Calculated properties

We ran r2SCAN+rVV10 on one H2O molecule in densified amorphous SiO2 (at one cell's bottleneck, in a ring of 10 Si and 10 O atoms, centred 1.91 Å from the nearest atom of the undisturbed glass, closest contact H to O 1.69 Å) (remark: the glass is a bond-switching model) and found that its hop length is 4.3 Å, its maximum net host-atom displacement Δr<sub>max</sub> for the jump is 0.3 Å, its diffusion barrier of that individual hop from its less stable site, with coarser settings is 0.75 eV and its diffusion barrier of that individual hop from its more stable site, with coarser settings is 1.10 eV.